Computed values

[WC] InAlS2 [I4/mcm]: D(E) averaged from about 0.2 eV below to about 0.2 eV above E_F = 0.068 states/eV per atom
[TM] Y2ZrInN [P4/mmm]: D(E) averaged from about 0.2 eV below to about 0.2 eV above E_F = 0.584 states/eV per atom
[PBEsol] C15 LaCo2 [Fd-3m]: D(E) averaged from about 0.2 eV below to about 0.2 eV above E_F = 1.277 states/eV per atom, spin polarisation of the electronic states near the Fermi level = -28.70 %, largest local spin magnetic moment μ_spin = 0.179 Bohr magnetons
[HSE06] CoCu8 [I4/mmm], with the lattice vectors of CoNi8: D(E) averaged from about 0.2 eV below to about 0.2 eV above E_F = 0.228 states/eV per atom, spin polarisation of the electronic states near the Fermi level = -3.63 %, largest local spin magnetic moment μ_spin = 1.958 Bohr magnetons
[PBEsol] NaDyS2 [R-3m], biaxially strained by +2% in the (11-20) plane, cell otherwise fixed: D(E) averaged from about 0.2 eV below to about 0.2 eV above E_F = 1.477 states/eV per atom, mean Fermi speed = 0.452 10⁵ m/s, spin polarisation of the electronic states near the Fermi level = -100 %, largest local spin magnetic moment μ_spin = 4.819 Bohr magnetons, E(ε) − E(0) = 5.845 meV/atom, mean biaxial stress (tension positive) = 2.012 GPa
[optB86b-vdW] ScIr2CuB2 [Cmmm]: D(E) averaged from about 0.2 eV below to about 0.2 eV above E_F = 0.514 states/eV per atom
[PBEsol] Fe3CoMn2 [P4/mmm], at 2.5 GPa (remark: doubtful: the average over energy may be far from the value at the Fermi level itself, and can even change the other way): D(E) averaged from about 0.2 eV below to about 0.2 eV above E_F = 1.219 states/eV per atom
[r²SCAN+rVV10+SOC] TiVGe2Si2 [C2]: D(E) averaged from about 0.2 eV below to about 0.2 eV above E_F = 0.343 states/eV per atom
[PBEsol] Pt6AuAs [Fm-3m], with the lattice vectors of Pt6AuSb: D(E) averaged from about 0.2 eV below to about 0.2 eV above E_F = 0.982 states/eV per atom
[OFR2] MgScCu4 [F-43m], +1% [111] uniaxial strain: D(E) averaged from about 0.2 eV below to about 0.2 eV above E_F = 0.517 states/eV per atom, E(ε) − E(0) = 0.511 meV/atom, longitudinal stress in uniaxial tension (+) or compression (−) = 1.823 GPa
[LDA] GaB3As2BiSb [Cm]: D(E) averaged from about 0.2 eV below to about 0.2 eV above E_F = 0.087 states/eV per atom
[PBEsol] BaPtGaSn2 [I4mm]: D(E) averaged from about 0.2 eV below to about 0.2 eV above E_F = 0.343 states/eV per atom, Voigt–Reuss–Hill shear modulus = 34.89 GPa, Young's modulus E in the Hill approximation = 89.77 GPa, C11 = 117.8 GPa, C12 = 34.17 GPa, C13 = 53.46 GPa
[r²SCAN+SOC] Ga4AsBi3 [R3m]: D(E) averaged from about 0.2 eV below to about 0.2 eV above E_F = 0.072 states/eV per atom
[r²SCAN+D4+SOC] Au4Zn [I4/mmm]: D(E) averaged from about 0.2 eV below to about 0.2 eV above E_F = 0.264 states/eV per atom
[rMS-RPBEl] InGa2 [I4/mmm], with the lattice vectors of InSn2 (remark: doubtful): D(E) averaged from about 0.2 eV below to about 0.2 eV above E_F = 0.556 states/eV per atom, mean Fermi speed = 8.755 10⁵ m/s
[MS-PBEl] Ti2CoH2 [I4/mmm]: D(E) averaged from about 0.2 eV below to about 0.2 eV above E_F = 0.527 states/eV per atom, spin polarisation of the electronic states near the Fermi level = 51.86 %, largest local spin magnetic moment μ_spin = 1.302 Bohr magnetons
[LDA] Si5C3 [R3m], -1% [0001] uniaxial strain: D(E) averaged from about 0.2 eV below to about 0.2 eV above E_F = 0.159 states/eV per atom
[LDA] Hf4AuGaN2 [P-6m2]: D(E) averaged from about 0.2 eV below to about 0.2 eV above E_F = 0.380 states/eV per atom
[AM05+SOC] SrPdTe [P-6m2]: D(E) averaged from about 0.2 eV below to about 0.2 eV above E_F = 0.201 states/eV per atom, mean Fermi speed = 3.637 10⁵ m/s
[MS-B86bl] Zr2TaC3 [Immm]: D(E) averaged from about 0.2 eV below to about 0.2 eV above E_F = 0.236 states/eV per atom
[HSE06] Mo2Ru4AgAl [R-3m]: D(E) averaged from about 0.2 eV below to about 0.2 eV above E_F = 0.145 states/eV per atom
[r²SCAN+SOC] Pd2Ge [I4/mmm]: D(E) averaged from about 0.2 eV below to about 0.2 eV above E_F = 0.308 states/eV per atom, mean Fermi speed = 8.975 10⁵ m/s, ΔE relative to P-62m = 80.73 meV/atom
[LDA] HfVCN [Pmn21]: D(E) averaged from about 0.2 eV below to about 0.2 eV above E_F = 0.354 states/eV per atom
[PBEsol] Ir5RhSi4 [C2/m], +1.2% isotropic strain within the (001) plane: D(E) averaged from about 0.2 eV below to about 0.2 eV above E_F = 0.228 states/eV per atom, E(ε) − E(0) = 6.411 meV/atom, mean biaxial stress (tension positive) = 6.035 GPa
[HSE06] ScHfRuCu [F-43m]: D(E) averaged from about 0.2 eV below to about 0.2 eV above E_F = 0.414 states/eV per atom, mean Fermi speed = 6.182 10⁵ m/s
[SCAN] Zr6N [P-31m]: D(E) averaged from about 0.2 eV below to about 0.2 eV above E_F = 0.803 states/eV per atom
[HSE06] ScNi4Cu [F-43m], under 6 GPa: D(E) averaged from about 0.2 eV below to about 0.2 eV above E_F = 0.428 states/eV per atom
[rVV10] Zr3Te5Se [R3]: D(E) averaged from about 0.2 eV below to about 0.2 eV above E_F = 0.280 states/eV per atom, Voigt–Reuss–Hill shear modulus = 19.21 GPa, Young's modulus E in the Hill approximation = 47.24 GPa, C11 = 73.94 GPa, C12 = 16.13 GPa, C13 = 13.08 GPa
[PBEsol] Au3AgZn4 [R-3m], +1.12% shear strain between [0001] and [11-20]: D(E) averaged from about 0.2 eV below to about 0.2 eV above E_F = 0.237 states/eV per atom, E(ε) − E(0) = 0.091 meV/atom, shear stress component = 0.215 GPa
[r2SCAN] Cu2Ga2Sn [P-3m1]: D(E) averaged from about 0.2 eV below to about 0.2 eV above E_F = 0.331 states/eV per atom, ħω_p (directional average) = 8.421 eV, in-plane Drude plasma frequency = 8.037 eV, unscreened plasma frequency along c = 9.141 eV, orientation-averaged ρλ product = 8.603 10⁻¹⁶ Ω m², in-plane ρλ product = 9.411 10⁻¹⁶ Ω m²
[PBEsol] ScNi [Pm-3m]: D(E) averaged from about 0.2 eV below to about 0.2 eV above E_F = 0.668 states/eV per atom, mean Fermi speed = 5.857 10⁵ m/s
[optB88-vdW] NbFe2 [I4/mmm]: D(E) averaged from about 0.2 eV below to about 0.2 eV above E_F = 0.679 states/eV per atom, mean Fermi speed = 4.071 10⁵ m/s, spin polarisation of the electronic states near the Fermi level = -5.14 %, largest local spin magnetic moment μ_spin = 2.000 Bohr magnetons